Calculated properties

formula  space group  case  functional  remark  result
a-InGaZnO₄ (6.9 OH/nm²)  -  Cl atom (bonded to Ga of the surface) of reacted Si2Cl6 (split into Cl5Si2 (on O) and Cl (on Ga)), adsorbed at a surface density of 0.86 × 10¹⁴ per cm²  r2SCAN on r2SCAN+rVV10 geometries  one small patch, and a learned potential made the glass; the surface is metastable, as it has a lower form; other products may be lower  ground-state q_Bader(Cl) -0.63 e; Bader atomic charge q(Cl) in the core-hole final state, hole charge counted 0.08 e; increase in the adsorbate's Bader electron population with the core hole (an overestimate of the charge transfer) 0.24
Rb2Au3Tl  Pmma  r2SCAN structure, axes a < b < c  LAK  -  resistivity–mean free path product for transport along a, constant-λ approximation 70.8 ×10⁻¹⁶ Ω m²; b-axis ρ₀λ figure of merit in the constant-mean-free-path approximation 172 ×10⁻¹⁶ Ω m²; ρ₀λ product along c (constant mean free path approximation) 157 ×10⁻¹⁶ Ω m²; product of bulk resistivity and electron mean free path ρ0λ (constant λ, conductivity averaged over directions) 114 ×10⁻¹⁶ Ω m²
Si₄₀C₄₄H₆₀ model of a-SiC:H at 42 at% H  -  reaction Si-C + H2O → Si-OH + H-C of one molecule with one Si-C bond, at one 1.91 Å bond picked for a low product, with the attacked Si bonded to 1 H and 3 C, and the leaving C to 1 H and 3 Si at angles of 101°, 103° and 131° to the bond  transition-state theory on r2SCAN+rVV10  not checked against measurements; the glass is a bond-switching model; no tunnelling or back reaction  log10 prefactor (s⁻¹, incl. ZPE term, 900 °C) 12.4
gas-phase dissociation SiMe2(OSiMe3)2 → (CH3)3SiOSi(CH3)2OSi(CH2)(CH3)2 + H  -  parent molecule: octamethyltrisiloxane  B2GP-PLYP-D3(BJ)//ωB97X-D3(BJ)  not checked against measurements  bond cleavage energy at 0 K 4.22 eV
Sc–Au pair (neutral atoms, isolated)  -  lowest potential curve found, separated-atom asymptote set to zero  scalar-relativistic Hartree-Fock  not checked against measurements  interaction energy ΔE_int at 0.3 Å 9382.8 eV; interaction energy ΔE_int at 0.35 Å 6296.5 eV; interaction energy ΔE_int at 0.4 Å 4329.7 eV; interaction energy ΔE_int at 0.45 Å 3052.6 eV; interaction energy ΔE_int at 0.5 Å 2212.0 eV; interaction energy ΔE_int at 0.6 Å 1239.4 eV
amorphous Ga-Zn mixed oxide with a molar Ga-to-Zn ratio of 2:1  -  O atom (bonded to 3 Ga; 2.80 Å from the defect) at interstitial H (charge -1; as H on metal; nearest metals Ga at 1.6 Å, Ga at 2.1 Å, Ga at 2.9 Å, Zn at 3.1 Å and Zn at 3.2 Å)  HSE06 on r2SCAN geometries  such values missed their lab check; a learned potential made the glass; usually not the lowest form at this charge; includes a lasting rearrangement of the glass  oxygen-17 quadrupolar coupling C_Q 5.34 MHz
c-Ge (Fd-3m) at a substitutional Ga doping level of 8.1×10²⁰ cm⁻³ (atomic fraction 1.85%)  -  periodically repeated neutral dopants, lattice constants fixed at the undoped r2SCAN values, no SOC, L-point conduction band edge  TASK on r2SCAN geometries  not checked against measurements  free holes per dopant 1
MoO₂I₂ + B → MoO₂I + BI reaction with all species adsorbed on Mo(110)  -  -  rev-vdW-DF2  -  Mo-I separation at the saddle point for the dissociating bond 3.46 Å; I-B bond length in the transition state (forming bond) 2.41 Å; magnitude of the TS imaginary frequency with the slab atoms held fixed 46 cm-1; net Bader charge of the adsorbate at the transition state -2.82 e; zero-point energy correction to the forward activation energy -0.03 eV
O vacancy near the amorphous HfO₂/amorphous In₃GaZn₂O₈ interface  -  0.1 Å deep in a-HfO₂, measured from interface 1  TASK  one site in one model; one charge is only metastable; a lower structure may be missing; the same calculation in HSE06 missed its lab check  (+2/0) charge transition level above the a-In₃GaZn₂O₈ VBM 2.73 eV
SiH₂OH* dissociation to SiH₂* + OH* on Mo₃Si(110)-Si  -  -  RPBE//rev-vdW-DF2  -  activation energy (Ea) relative to the adsorbed reactant state 0.31 eV
gaseous SnCl4(AsH3)  -  -  PBE0-D3(BJ)  -  permanent dipole moment 1.46 D; HOMO energy level -8.06 eV; calculated HOMO–LUMO gap 4.94 eV; zero-point vibrational energy (ZPVE) 72.4 kJ/mol; molar entropy under standard conditions of pressure, 298 K 481 J/(mol K); harmonic frequency of the mode with the highest IR intensity 2231 cm-1
the aqueous cleavage of the Ge-Si bond of Ge(SiH3)(OH)2-SiH3 (a cluster model of SiGe) by F⁻  -  2 further explicit waters, etchant at 1 mol/L, associative path  PBE0-D3(BJ)/SMD//B3LYP-D4  this method missed its lab check; ωB97M-V's barriers for Ge and SiGe are far above those from measured etch rates  largest free energy barrier at 25 °C measured from the reactants or any preceding minimum 108.5 kJ/mol; log10 k (Eyring, per bond, k in s⁻¹, 25 °C, 1 M etchant) -6.2